Computed values

formula & space group & functional & direct absorption onset at α = 1 μm⁻¹ [eV] & theoretical offset of the absorption onset above the band gap [eV] & direct absorption onset at α = 10 μm⁻¹ [eV] & α$_{direct}$ at λ = 589 nm [per μm] & ideal PCE at 0.5 μm absorber thickness (direct transitions only) [%] \\
\hline
Rb2TcCl4F2 & C2/m & r²SCAN+rVV10 shifted to the HSE06 gap & 3.34 & 0.11 & 3.69 & 0.00 & 1.3 \\